Al3As2Sb in Imm2 (+0.8% uniaxial strain along [100]) was studied in DFT (LDA), where its energy relative to the unstrained structure equals 0.487 meV/atom and its uniaxial normal stress (compression negative) equals 0.803 GPa. Within rSCAN, a free-standing 2D crystal of MoSeTe (+1.5% uniaxial strain in its plane, at right angles to a shortest lattice vector, other dimensions held) is found to have an energy relative to the unstrained structure of 2.109 meV/atom and a uniaxial membrane stress (negative in compression) of 1.446 N/m. copper indium selenide (CuInSe2) in Pmn21 (+2% biaxial strain in the (010) plane, other dimensions held) was studied in SevenNet-l3i5 (machine-learned potential), where its energy relative to the unstrained structure equals 7.083 meV/atom and its average in-plane stress (tensile positive) equals 2.130 GPa. Within Stillinger-Weber (force field), ordered Cd0.2Zn0.8S in R3m (-2.4% biaxial strain in the (0001) plane) is found to have an energy relative to the unstrained structure of 8.330 meV/atom and an average in-plane stress (tensile positive) of -2.667 GPa. Sc2GaAlO6 in P-6m2 (+1.2% uniaxial strain along [11-20]) was studied in MACE-MPA-0 (machine-learned potential), where its energy relative to the unstrained structure equals 0.967 meV/atom and its uniaxial normal stress (compression negative) equals 2.322 GPa. Within GFN1-xTB (tight binding), 4H-carborundum (+1.2% shear strain between [11-20] and [1-100]) is found to have an energy relative to the unstrained structure of 0.694 meV/atom and a tangential stress of 1.643 GPa. Within rigid-ion Morse (force field), BST 50/50 (BaSrTi2O6) in Pm (-3% uniaxial strain along [100]) (remark: doubtful) is found to have an energy relative to the unstrained structure of 5.658 meV/atom and a uniaxial normal stress (compression negative) of -5.003 GPa. zincblende cadmium(II) sulfide (+3% biaxial strain in the (001) plane) was studied in DFT (LDA), where its energy relative to the unstrained structure equals 6.596 meV/atom and its average in-plane stress (tensile positive) equals 1.430 GPa. A sheet of AgInI2 (-0.8% uniaxial strain along a shortest lattice vector) was studied in MACE-MPA-0 (machine-learned potential), where its energy relative to the unstrained structure equals 0.118 meV/atom and its uniaxial membrane stress (negative in compression) equals -0.092 N/m. Within DFT (LDA), CuAlSiSe4 in I-4 (+3% biaxial strain in the (001) plane, other dimensions held) is found to have an energy relative to the unstrained structure of 13.38 meV/atom and an average in-plane stress (tensile positive) of 2.993 GPa. TiTa in Cmmm (+2% biaxial strain in the (001) plane) was studied in EAM (force field), where its energy relative to the unstrained structure equals 10.86 meV/atom and its average in-plane stress (tensile positive) equals 4.673 GPa. Within GFN1-xTB (tight binding), a free-standing 2D crystal of WMoS2Se2 (+1.5% biaxial strain in its plane) is found to have an energy relative to the unstrained structure of 4.852 meV/atom and a mean in-plane 2D stress (positive = tensile) of 1.622 N/m. RuCoNiSi6 in P3m1 (+2% biaxial strain in the (0001) plane) was studied in MACE-MPA-0 (machine-learned potential), where its energy relative to the unstrained structure equals 6.534 meV/atom and its average in-plane stress (tensile positive) equals 3.783 GPa. Ag2ZnSiSe4 in I-4 (-1% uniaxial strain along [100]) was studied in DFT-PBE, where its energy relative to the unstrained structure equals 0.274 meV/atom and its uniaxial normal stress (compression negative) equals -0.341 GPa. A sheet of CuSnO2 (+1% uniaxial strain along a shortest lattice vector) was studied in DFT-PBEsol, where its energy relative to the unstrained structure equals 0.534 meV/atom. half-Heusler magnesium silver antimonide (+2.4% biaxial strain in the (001) plane) was studied in MACE-MPA-0 (machine-learned potential), where its energy relative to the unstrained structure equals 3.553 meV/atom and its average in-plane stress (tensile positive) equals 0.985 GPa.